Calculated properties

formula & space group & method & C$_{44}$ [GPa] & C$_{55}$ [GPa] & C$_{66}$ [GPa] & C$_{15}$ [GPa] & C$_{25}$ [GPa] & C$_{35}$ [GPa] \\
\hline
Y$_3$AuGe$_3$ & C2/m, No. 12 & DFT (r2SCAN) & 70.1 & 46.2 & 55.1 & -2.6 & 9.5 & 6.3 \\